Computed values

sX-LDA gives rhombohedral Mg2InSbO6 [R3, rhombohedral] (+2% [0001] uniaxial strain) a calculated lowest direct bandgap of 3.810 eV and a median energy of optical transitions of 10.66 eV.

r²SCAN+rVV10 predicts that PtSi2O4 [P21/c] (-1% uniaxial strain along [100]) has a calculated lowest direct bandgap of 1.146 eV.

HSE06 hybrid DFT gives Cs2TaOBr5 [I4mm] a calculated lowest direct bandgap of 3.214 eV and a harmonic average of the effective mass of holes over crystal directions of 1.413 m_e.

SCAN+rVV10 predicts that hexagonal AlB2N3 [P-6m2, hexagonal] has a calculated lowest direct bandgap of 0.250 eV.

DFT (PBEsol) predicts that CsCdCoH6 [P312] (at 6 GPa) has a calculated lowest direct bandgap of 1.802 eV.

PBE0 gives rhombohedral NaBrF2 [R-3m, rhombohedral] (under 15 GPa pressure) a calculated lowest direct bandgap of 2.968 eV.

DFT (PBEsol) gives tetragonal Be4CdTe5 [I-4m2, tetragonal] a calculated lowest direct bandgap of 1.632 eV.

M08-SO gives C4F6 [R-3m] (at 3 GPa) a calculated lowest direct bandgap of 10.72 eV.

HSE06 hybrid DFT predicts that Sr2ScAuO6 [Fm-3m] (at 6 GPa) has a calculated lowest direct bandgap of 3.465 eV.

PBE0 predicts that trigonal ordered PbCd0.5Zn0.5Se2 [P3m1, trigonal] has a calculated lowest direct bandgap of 2.604 eV.

In the lab, SiC (3C, F-43m) shows a smallest direct gap of 5.8 eV (X5v-X1c critical point transition, assigned with band calculation, reflectivity). mBJ gives 27R-SiC [R3m, rhombohedral] a calculated lowest direct bandgap of 4.182 eV.

HSE06+D3(BJ) predicts that C3H10Cl2N2O4 [P-1] has a calculated lowest direct bandgap of 7.652 eV and a harmonic average of the effective mass of holes over crystal directions of 3.630 m_e.

r2SCAN meta-GGA predicts that orthorhombic Cd2AsN3 [Cmc2_1, orthorhombic] has a calculated lowest direct bandgap of 1.204 eV.

HSE06 hybrid DFT predicts that rhombohedral ordered Mg0.5Zn0.5Se [R3m, rhombohedral] (+0.8% (10-10) biaxial strain) has a calculated lowest direct bandgap of 2.604 eV, a harmonic average of the effective mass of holes over crystal directions of 0.440 m_e, an E_strained − E_unstrained of 0.914 meV atom⁻¹ and a ⟨σ∥⟩ (tension positive) of 0.735 GPa.

r²SCAN0 predicts that rhombohedral Y6WS12 [R-3, rhombohedral] (-2.4% (0001) biaxial strain, out-of-plane dimension fixed) has a calculated lowest direct bandgap of 2.239 eV.

r2SCAN meta-GGA gives rhombohedral ordered Hg0.25Mg0.75Se0.5Te0.5 [R3m, rhombohedral] a calculated lowest direct bandgap of 1.044 eV.

r²SCAN0 gives alpha-CF4 [C2/c] (at 8 GPa) a calculated lowest direct bandgap of 14.44 eV.

As measured, unstrained LaLuO3 (perovskite, Pnma) has an optical gap of 5.6 eV. HSE06@PBE gives trigonal LaLuO3 [P3m1, trigonal] (+1.6% (11-20) biaxial strain, out-of-plane dimension fixed) a calculated lowest direct bandgap of 5.850 eV.

BEEF-vdW predicts that trigonal Mg2Ga2S5 [P-3m1, trigonal] (-1% (0001) biaxial strain) has a calculated lowest direct bandgap of 1.377 eV.

r²SCANh predicts that triclinic C8H6N2O2S4 [P-1, triclinic] has a calculated lowest direct bandgap of 1.861 eV.

HSE06 hybrid DFT predicts that tetragonal ordered Cs0.5Rb0.5PbBr3 [P4/mmm, tetragonal] (sheared by +3.6% between the [110] and [001] axes) has a calculated lowest direct bandgap of 2.261 eV, an E_strained − E_unstrained of 0.710 meV atom⁻¹ and a shear component of the stress tensor of 0.150 GPa.

DD-r²SCANH gives trigonal ScTiTaO6 [P-31c, trigonal] a calculated lowest direct bandgap of 5.128 eV.

HSE06 hybrid DFT gives Ba4Zr3Se10 [I4/mmm] a calculated lowest direct bandgap of 1.095 eV.

HSE06+D3(BJ) predicts that C2H4N2Te2 [P21/c] has a calculated lowest direct bandgap of 1.839 eV.